Calculated properties

AM05 run on Ba2Sr2Bi2O (I4/mmm) (remark: doubtful: the cell and its end members may not have kept one structure) finished: energy of mixing from Ba4Bi2O and Sr4Bi2O in the I4/mmm structure = 73.95 meV/atom